{"compound": "α-cristobalite SiO2(101) with 4.9 ≡Si-OH per nm² (one OH per surface Si bearing it)", "system": "etch step (*O)2SiF2 + HF(g) + NH3(g) → (*O)SiF3 + *OH + NH3(g) (HF breaking the Si-O back bond, with NH3 as the proton's relay; once the site has reacted with 1 HF), cell area 1.63 nm²", "method": "transition-state theory on ωB97M-V//r²SCAN+rVV10 with a CCSD(T) cluster correction", "remark": "r2SCAN+rVV10 missed its lab check on barriers; a higher saddle may lie on the way; the products lie above the transition state", "log10 of the surface reaction rate constant in s⁻¹ at 25 °C, from the adsorbed state": 4.8, "log10 of the surface reaction rate constant in s⁻¹ at 250 °C, from the adsorbed state": 8.4, "log10 of the surface reaction rate constant in s⁻¹ at 600 °C, from the adsorbed state": 10.4}